First-principles data

With r²SCAN+rVV10, we obtain for the reaction C6H11O* + H2O → C6H12O + OH* at a full inhibitor layer of 3-hexyne (bound by hexyne + H* → C6H11*; 2.7 per nm²) on a-TiO2 with a surface OH coverage of 4.1 per nm² (1.46 nm² of surface per supercell) (remark: one patch of a glass that a learned potential made) a d_TS(H–O) of the bond formed in the reaction of 1.16 Å, a d_TS(O–Ti) of the bond formed in the reaction of 2.03 Å, an O–H separation at the saddle point for the bond that breaks of 1.25 Å, an O–Ti separation at the saddle point for the bond that breaks of 2.10 Å, a minimum possible magnitude of the transition state's imaginary frequency of 768 cm-1 and a zero-point energy of the transition state less that of the separated reactants of 0.01 eV. Calculations on the reaction O-H* + Si(OEt)4 → O-Si(OEt)3* + EtOH (first ligand exchange) on hydroxylated HfO2 (monoclinic) (-111), 2.3 terminal + 2.3 bridging OH/nm^2 (slab model with a 1.31 nm² lateral cell) with r²SCAN+rVV10 yield a d(H–O) at the TS (bond formed) of 1.15 Å, a d(Si–O) at the TS (bond formed) of 1.78 Å, a R(O-H) in the transition-state geometry, bond broken of 1.29 Å, a R(Si-O) in the transition-state geometry, bond broken of 2.02 Å and a lower bound on the imaginary mode frequency at the first-order saddle point of 352 cm-1. With r²SCAN+rVV10, we obtain for the reaction OH* + PhCOOH → C7H5O2* + H2O (PhCOOH = benzoic acid) on methylated amorphous SiO2 with 2.8 Si-CH3/nm² and 1.4 OH/nm² (model of SiOCH) (1.45 nm² of surface per supercell) (remark: one patch of a glass that a learned potential made; the slab may have a lower form) a d_TS(H–O) of the bond formed in the reaction of 0.98 Å, a d_TS(Si–O) of the bond formed in the reaction of 1.68 Å, an O–H separation at the saddle point for the bond that breaks of 1.79 Å, a Si–O separation at the saddle point for the bond that breaks of 2.38 Å, a minimum possible magnitude of the transition state's imaginary frequency of 135 cm-1 and a zero-point energy of the transition state less that of the separated reactants of 0.02 eV. With r²SCAN+rVV10, we obtain for the reaction OH* + aniline → NHPh* + H2O (surface group's replacement) on hydroxylated α-Al2O3(0001) with 15.3 bridging OH/nm² (slab model with a 1.37 nm² lateral cell) a d(H–O) at the TS (bond formed) of 1.17 Å, a d(Al–N) at the TS (bond formed) of 1.96 Å, a R(N-H) in the transition-state geometry, bond broken of 1.39 Å, a transition-state interatomic distance of the Al–O bond broken in the reaction, smaller of two values of 1.79 Å, a TS bond length of the longer of the two Al–O bonds that are cleaved of 3.20 Å and a lower bound on the imaginary mode frequency at the first-order saddle point of 1135 cm-1. With r²SCAN+rVV10, we obtain for the reaction C3H9OSi* + H* → C3H10OSi at a full inhibitor layer of (dimethylamino)trimethylsilane (bound by SiMe3(NMe2) + H* → SiC3H9* + C2H7N; 3.4 per nm²) on amorphous InGaZnO4 with 6.9 OH per nm² (1.16 nm² cell) (remark: one patch of a glass that a learned potential made; the saddle may be that of another motion; the slab has a lower form) a d_TS(H–O) of the bond formed in the reaction of 0.97 Å, an O–H separation at the saddle point for the bond that breaks of 2.71 Å, an O–In separation at the saddle point for the bond that breaks of 2.29 Å, an O–Ga separation at the saddle point for the bond that breaks of 3.08 Å, a minimum possible magnitude of the transition state's imaginary frequency of 188 cm-1 and a zero-point energy correction to the activation energy of -0.02 eV. Calculations on the reaction C6H11O* + H2 → C6H12O + H* at a full inhibitor layer of 3-hexyne (bound by hexyne + H* → C6H11*; 2.8 per nm²) on Cu2O(100) with 5.6 bridging OH/nm² (model of native copper oxide) (1.43 nm² of surface per supercell) with r²SCAN+rVV10 (remark: an unconfirmed saddle) yield a d_TS(H–O) of the bond formed in the reaction of 1.54 Å, a d_TS(H–Cu) of the bond formed in the reaction of 1.57 Å, a transition-state distance of the cleaved H-H bond of 0.88 Å, a shorter of the two scissile oxygen–copper bond distances at the transition state of 1.85 Å, an oxygen–copper distance in the transition state for the longer of the two such bonds broken in the reaction of 2.80 Å and a minimum possible magnitude of the transition state's imaginary frequency of 29 cm-1. Calculations on the reaction OH* + aniline → NHPh* + H2O (surface group's replacement) on hydroxyl-covered β-Ga2O3(010) surface bearing 5.8 terminal and 5.8 bridging OH groups nm⁻² (slab model with a 1.37 nm² lateral cell) with r²SCAN+rVV10 yield a d(H–O) at the TS (bond formed) of 1.13 Å, a d(Ga–N) at the TS (bond formed) of 2.04 Å, a R(N-H) in the transition-state geometry, bond broken of 1.41 Å, a R(Ga-O) in the transition-state geometry, bond broken of 2.20 Å and a lower bound on the imaginary mode frequency at the first-order saddle point of 625 cm-1. Calculations on the reaction H2O → OH* + H* (dissociative adsorption) on clean iridium (111) surface (slab model with a 1.02 nm² lateral cell) with r²SCAN+rVV10 yield a R(H-O) in the transition-state geometry, bond broken of 1.48 Å and a lower bound on the imaginary mode frequency at the first-order saddle point of 959 cm-1.